wurtzite GaN [P63mc], B on Ga's site next to Mn on Ga's site, charge 0, spin 2, about C1 symmetry, nucleus: Ga with 4 N at 1.93 to 1.99 Å, 3.12 Å from the atom with the most spin; DFT-HSE06 (remark: the isotropic part lacks core polarization); isotropic ⁶⁹Ga hyperfine coupling a 12.2 MHz; axial ⁶⁹Ga hyperfine coupling b (A∥ = a + 2b) 1.03 MHz
β-Ga2O3 [C2/m], Hg on Ga's site, charge 0, spin 1/2, on the Ga site with 6 O at a mean 2.00 Å, about C1 symmetry, nucleus: Ga with 4 O at 1.83 to 1.85 Å, 3.32 Å from the atom with the most spin; r²SCAN on HSE06 geometries (remark: the isotropic part lacks core polarization; in a test radical the isotropic part was over 25% off the all-electron value); isotropic ⁶⁹Ga hyperfine coupling a -28.3 MHz; axial ⁶⁹Ga hyperfine coupling b (A∥ = a + 2b) 1.55 MHz
GaP, O substituting for P paired with N substituting for P (O_{P}–N_{P}), charge 0, spin 1/2, about Cs symmetry, nucleus: Ga with 4 P at 2.36 Å, 3.89 Å from the atom with the most spin, mean of 2 alike; DFT-HSE06 (remark: the isotropic part lacks core polarization); isotropic ⁶⁹Ga hyperfine coupling a 78.2 MHz; axial ⁶⁹Ga hyperfine coupling b (A∥ = a + 2b) 4.60 MHz
GaAs, interstitial H atom paired with Ga on the As site (H_{i}–Ga_{As}), charge 0, spin 1/2, about Cs symmetry, nucleus: Ga with 1 H at 1.69 Å and 3 Ga at 2.37 to 2.57 Å, part of the defect and with the most spin; DFT-HSE06 (remark: the isotropic part lacks core polarization); isotropic ⁶⁹Ga hyperfine coupling a -60.5 MHz; axial ⁶⁹Ga hyperfine coupling b (A∥ = a + 2b) 78.2 MHz